T-yttrium tantalate, n-type carriers; HSE06+SOC; peak τ-scaled power factor σS²/τ at 300 K 19 ×10¹⁰ W/(m K² s); peak τ-scaled power factor σS²/τ at 600 K 34 ×10¹⁰ W/(m K² s); peak τ-scaled power factor σS²/τ at 900 K 40 ×10¹⁰ W/(m K² s)
calcium carbonate [P321]; DFT-r2SCAN; Ca root mean square displacement (1D RMSD) at 298 K 0.102 Å; C root mean square displacement (1D RMSD) at 298 K 0.101 Å; O root mean square displacement (1D RMSD) at 298 K 0.137 Å
Cu3Au-type CrPt3; DFT-r2SCAN; highest lattice vibrational frequency 231 cm⁻¹; first moment of the normalized phonon density of states 140 cm⁻¹; Debye temperature θD from the average phonon frequency 269 K; largest phonon DOS gap 0 cm⁻¹; zero-point vibrational energy 26.1 meV/atom; cV(298 K) 0.150 kJ/(kg K)
Bi12TiO20 [I23], electrons; HSE06+SOC; thermopower S with 1e+18 carriers/cm³ at 300 K -538 μV/K; thermopower S with 1e+19 carriers/cm³ at 300 K -342 μV/K; thermopower S with 1e+20 carriers/cm³ at 300 K -160 μV/K; thermopower S with 1e+21 carriers/cm³ at 300 K -44 μV/K